Calculated properties

* TiV2Mn (Immm), (100) surface, 4.4 Å film: r2SCAN meta-GGA (remark: doubtful) vacuum work function 3.76 eV